DFT results

formula & space group & case & functional & formation energy [eV] \\
\hline
cubic Cu$_7$P & Fm$\bar{3}$m & neutral antisite Cu on the P sublattice ($\mathrm{Cu_{P}}$), 32-atom cell, P-rich & PET-OMat-S (machine-learned potential) & -0.38 \\